Simulation summary

| compound | symmetry | system | functional | result |
|---|---|---|---|---|
| TaNb2C2 (tantalum niobium carbide) | No. 166 | Mo at the Nb position (MoNb), sublattice concentration 1/14 | vdW-DF2 | electronic density of states near the Fermi level (within about 0.4 eV) 0.434 states/eV per atom |
| Sc6Al2CN | I4/mmm | Ge substituting for Al, 1 in 6 | HSE06 hybrid DFT | electronic density of states near the Fermi level (within about 0.4 eV) 0.311 states/eV per atom |
| CrTi3C3N | No. 8 | - | WC | electronic density of states near the Fermi level (within about 0.4 eV) 0.317 states/eV per atom; maximum atom-resolved spin moment 1.885 μ_B |
| AlB7P6As2 | No. 156 | neutral B self-interstitial (B_i), cell size N_atoms = 48 | GFN1-xTB (tight binding) | electronic density of states near the Fermi level (within about 0.4 eV) 0.115 states/eV per atom |
| Ba2Pt5Au5 intermetallic | No. 47 | Sr at the Ba position (SrBa) (next to 6 Au and 12 Pt), sublattice concentration 1/4 | DFT (PBEsol) | electronic density of states near the Fermi level (within about 0.4 eV) 0.478 states/eV per atom |
| Y3RhPd2InSn2 | Cm | - | r2SCAN meta-GGA | electronic density of states near the Fermi level (within about 0.4 eV) 0.493 states/eV per atom |
| WAl5 intermetallic | No. 182 | - | MN12-L | electronic density of states near the Fermi level (within about 0.4 eV) 0.156 states/eV per atom |
| LaScPd5PtSi | Cm | - | r2SCAN meta-GGA | electronic density of states near the Fermi level (within about 0.4 eV) 0.364 states/eV per atom |
| V2W4CN5 | No. 156 | - | r2SCAN meta-GGA | electronic density of states near the Fermi level (within about 0.4 eV) 0.358 states/eV per atom |
| Sc3HfPt12 intermetallic | No. 123 | neutral Pt vacancy (VPt) (site 1 of 5), cell size N_atoms = 32 | DFT-LDA | electronic density of states near the Fermi level (within about 0.4 eV) 0.557 states/eV per atom |
| RuNi2Cu2Al5 | Amm2 | - | HSE06 hybrid DFT | electronic density of states near the Fermi level (within about 0.4 eV) 0.224 states/eV per atom |
| Mg4Pd2Sn5 intermetallic | No. 10 | neutral Sn vacancy (VSn) (site 2 of 3), cell size N_atoms = 33 | r2SCAN meta-GGA | electronic density of states near the Fermi level (within about 0.4 eV) 0.337 states/eV per atom |
| Ba2Mg17 intermetallic | No. 166 | neutral Mg vacancy (VMg) (10-fold site), cell size N_atoms = 38 | DFT (PBEsol) | electronic density of states near the Fermi level (within about 0.4 eV) 0.542 states/eV per atom |
| La5Ga4Al intermetallic | No. 123 | neutral Al vacancy (VAl), cell size N_atoms = 40 | HSE06 hybrid DFT | electronic density of states near the Fermi level (within about 0.4 eV) 0.488 states/eV per atom |
| Sn4Si4C3Ge5 | No. 1 | Bi at the Ge position (BiGe) (site 1 of 5), sublattice concentration 1/10 | DFT (PBEsol) | electronic density of states near the Fermi level (within about 0.4 eV) 0.170 states/eV per atom |
| Zr3IrRhAuZn3 | No. 143 | Al at the Zn position (AlZn), sublattice concentration 1/9 | DFT (PBEsol) | electronic density of states near the Fermi level (within about 0.4 eV) 0.584 states/eV per atom |
| AuAg12Sn3 intermetallic | No. 38 | - | DFT (PBEsol) | electronic density of states near the Fermi level (within about 0.4 eV) 0.285 states/eV per atom |
| AgAl4 intermetallic | No. 12 | Si at the Al position (SiAl), sublattice concentration 1/24 | r2SCAN meta-GGA | electronic density of states near the Fermi level (within about 0.4 eV) 0.342 states/eV per atom |
| Mg3Ge2 (magnesium germanide) | No. 96 | Ga at the Ge position (GaGe), sublattice concentration 1/16 | DFT-LDA | electronic density of states near the Fermi level (within about 0.4 eV) 0.293 states/eV per atom |
| La4Ir3Cu | Pmm2 | neutral Ir vacancy (site 3 of 3), 32-atom cell | DFT (PBEsol) | electronic density of states near the Fermi level (within about 0.4 eV) 0.609 states/eV per atom |
| Ta3NbV2C3 (tantalum niobium vanadium carbide) | No. 8 | neutral C vacancy (Vac_C) (next to 2 Nb, 3 Ta and 1 V), cell size N_atoms = 27 | r2SCAN meta-GGA | electronic density of states near the Fermi level (within about 0.4 eV) 0.501 states/eV per atom |
| Sc2TaC2 (scandium tantalum carbide) | No. 15 | - | rev-vdW-DF2 | electronic density of states near the Fermi level (within about 0.4 eV) 0.436 states/eV per atom |
| CaYRh4Ge4 | Cmmm | - | vdW-DF | electronic density of states near the Fermi level (within about 0.4 eV) 0.463 states/eV per atom |
| Cd2Si (cadmium silicide) | No. 225 | - | SCAN | electronic density of states near the Fermi level (within about 0.4 eV) 0.213 states/eV per atom |